Ru₅Co₂(112̄0) slab (space group R3̄m, rhombohedral), 4.0 Å thin film | PBEsol+DMFT | largest lasting moment of a d shell in the paramagnet 1.133 μB | largest instantaneous moment of a d shell 1.744 μB | mass enhancement of the quasiparticles 2.140
InCoF₆ (space group R3̄, rhombohedral) | PBEsol+DMFT | largest lasting moment of a d shell in the paramagnet 3.815 μB | largest instantaneous moment of a d shell 3.836 μB